* zinc-blende BeS (space group F-43m), at 9 GPa: DFT-HSE06 theoretical minimum direct energy gap 6.834 eV